DFT results

Formula & Functional & Eckart tunnelling factor κ at 100 °C for the highest TS & Eckart tunnelling factor κ at 200 °C for the highest TS & Eckart tunnelling factor κ at 300 °C for the highest TS & Eckart tunnelling factor κ at 400 °C for the highest TS \\
\hline
exchange reaction MoH(O)$_{2}$Cl(g) + SiH$_{4}$(g) → MoH$_{2}$(O)$_{2}$(g) + SiH$_{3}$Cl(g) & ωB97M-V//ωB97X-D3(BJ) & 1.1 & 1 & 1 & 1 \\
gas-phase abstraction Al(CH3CH(CH3)O)(CH3)2 + F → Al(CH3CH(CH3)O)(CH2)(CH3) + HF & ωB97M-V//ωB97X-D3(BJ) & 1 & 1 & 1 & 1 \\